Computed values

1. Tl4(HAsO4)2·H2O (space group #5): r2SCAN+rVV10 density 6.41 g/cm³, E_compound − E_competing phases 43 meV atom⁻¹, cohesive energy (E_coh) 3.80 eV per atom
2. Zn3LiBO5 (space group #4): DFT-r2SCAN density 4.92 g/cm³, cohesive energy (E_coh) 4.62 eV per atom
3. GeSi5P4 (space group #12): DFT-r2SCAN density 2.50 g/cm³, E_compound − E_competing phases 42 meV atom⁻¹, cohesive energy (E_coh) 4.18 eV per atom
4. AuTi3N (space group #221): r2SCAN+rVV10 density 8.51 g/cm³, E_compound − E_competing phases -72 meV atom⁻¹, cohesive energy (E_coh) 5.84 eV per atom, total DOS at the Fermi energy 0.84 per eV per atom
5. Ga2Zr2Hf (space group #127): DFT-r2SCAN density 8.43 g/cm³, E_compound − E_competing phases -4 meV atom⁻¹, cohesive energy (E_coh) 5.28 eV per atom, total DOS at the Fermi energy 0.87 per eV per atom
6. Pt2Sr3Ba (space group #115): r2SCAN+rVV10 density 6.50 g/cm³, E_compound − E_competing phases 14 meV atom⁻¹, cohesive energy (E_coh) 4.04 eV per atom, total DOS at the Fermi energy 0.16 per eV per atom
7. LiVO2 (space group I41/amd): r2SCAN+U density 4.18 g/cm³, E_compound − E_competing phases -28 meV atom⁻¹; vs measured: LiVO2 (R-3m): density 4.4 g/cm³
8. WTeO5 (space group #25): DFT-r2SCAN density 6.35 g/cm³, cohesive energy (E_coh) 5.17 eV per atom
9. SnBe2As2 (space group #164): DFT-HSE06 density 5.26 g/cm³, E_compound − E_competing phases 172 meV atom⁻¹
10. CaBiSbO6 (space group P312): DFT-r2SCAN density 6.13 g/cm³, E_compound − E_competing phases 41 meV atom⁻¹, cohesive energy (E_coh) 4.43 eV per atom
11. Ni2BaRaO6 (space group #187): r2SCAN+U density 7.03 g/cm³, E_compound − E_competing phases 4 meV atom⁻¹
12. Pt4Pd3IrP (space group #63): DFT-PBEsol density 16.79 g/cm³, total DOS at the Fermi energy 0.87 per eV per atom
13. CuSbSe2 (space group #216): DFT-r2SCAN density 5.81 g/cm³, E_compound − E_competing phases 149 meV atom⁻¹, cohesive energy (E_coh) 2.98 eV per atom
14. Mg6Y5Ba2 (space group #123): DFT-r2SCAN density 3.47 g/cm³, E_compound − E_competing phases 29 meV atom⁻¹, cohesive energy (E_coh) 2.76 eV per atom, total DOS at the Fermi energy 0.83 per eV per atom
15. Al2GeS4 (space group #164): r2SCAN+rVV10 density 2.85 g/cm³, E_compound − E_competing phases 106 meV atom⁻¹, cohesive energy (E_coh) 4.29 eV per atom
16. CaBN (space group Pnma): DFT-r2SCAN density 2.51 g/cm³, E_compound − E_competing phases 313 meV atom⁻¹, cohesive energy (E_coh) 5.16 eV per atom, total DOS at the Fermi energy 0.04 per eV per atom
17. Ba3NaGe4 (space group #25): DFT-r2SCAN density 4.77 g/cm³, E_compound − E_competing phases 44 meV atom⁻¹, cohesive energy (E_coh) 3.42 eV per atom, total DOS at the Fermi energy 0.31 per eV per atom
18. Na2CsAs (space group #225): r2SCAN+rVV10 density 3.76 g/cm³, cohesive energy (E_coh) 1.96 eV per atom
19. BiTlP2S6 (space group #4): r2SCAN+rVV10 density 4.65 g/cm³, E_compound − E_competing phases -17 meV atom⁻¹, cohesive energy (E_coh) 3.48 eV per atom
20. CaSrSi2N4 (space group #82): DFT-r2SCAN density 3.96 g/cm³, cohesive energy (E_coh) 5.41 eV per atom
21. YGe (space group #62): DFT-r2SCAN density 5.90 g/cm³, total DOS at the Fermi energy 0.41 per eV per atom
22. Rb2Lu2HfO6 (space group Cm): r2SCAN+rVV10 density 7.12 g/cm³, E_compound − E_competing phases 44 meV atom⁻¹, cohesive energy (E_coh) 6.38 eV per atom
23. MgPbF6 (space group #148): DFT-r2SCAN density 5.23 g/cm³, E_compound − E_competing phases -34 meV atom⁻¹, cohesive energy (E_coh) 3.98 eV per atom
24. Ce2O6C (space group #63), spin-unpolarized: r2SCAN+rVV10 density 6.30 g/cm³, cohesive energy (E_coh) 6.58 eV per atom
25. Sr3Ge2O4Te3 (space group #160): r2SCAN+rVV10 density 5.15 g/cm³, E_compound − E_competing phases -13 meV atom⁻¹, cohesive energy (E_coh) 4.75 eV per atom
26. Ti2Mo (space group P6/mmm): DFT-r2SCAN density 6.50 g/cm³, cohesive energy (E_coh) 4.90 eV per atom, total DOS at the Fermi energy 0.85 per eV per atom
27. Li2SiS3 (space group #36): r2SCAN+rVV10 density 1.98 g/cm³, E_compound − E_competing phases -14 meV atom⁻¹, cohesive energy (E_coh) 4.09 eV per atom; vs measured: density 1.97 g/cm³ (equilibrium orthorhombic, calculated from lattice parameters)
28. CdSiP2O8 (space group #12): DFT-r2SCAN density 4.21 g/cm³, E_compound − E_competing phases 35 meV atom⁻¹, cohesive energy (E_coh) 5.30 eV per atom
29. Si7As (space group #215): DFT-r2SCAN density 2.77 g/cm³, E_compound − E_competing phases 97 meV atom⁻¹, cohesive energy (E_coh) 4.38 eV per atom, total DOS at the Fermi energy 0.30 per eV per atom
30. Mo2AlKO8 (space group #164): DFT-r2SCAN density 3.42 g/cm³, E_compound − E_competing phases -15 meV atom⁻¹, cohesive energy (E_coh) 5.64 eV per atom; vs measured: density 3.42 g/cm³ (directly measured density)
31. PdSe2 (space group #15): r2SCAN+rVV10 density 7.16 g/cm³, E_compound − E_competing phases -47 meV atom⁻¹, cohesive energy (E_coh) 3.61 eV per atom, total DOS at the Fermi energy 0.04 per eV per atom; vs measured: PdSe2 (distorted pyrite-type orthorhombic, Pbca): density 6.77 g/cm³
32. tetragonal CrKF3: r2SCAN+rVV10 density 3.43 g/cm³, E_compound − E_competing phases 74 meV atom⁻¹, cohesive energy (E_coh) 4.37 eV per atom